First-principles data

* gas-phase reaction e + TiF → F⁺ + Ti + 2e: r²SCAN-D4//ωB97X-D3(BJ) (remark: not checked against measurements; a ground state's spin is unsure) thermochemical reaction threshold ΔE(0 K) 24.09 eV
* Ce-substituted Pca2₁ ZrO2, 18.8% of cation sites, zero pressure, one Zr26Ce6O64 SQS: r²SCAN+rVV10 (remark: not checked against measurements) orientationally averaged ε∞ 5.41